Simulation summary

Formula & Method & Mean interband ε2 from 800 to 2500 nm \\
\hline
1T-VSeS & r²SCAN+rVV10 & 20 \\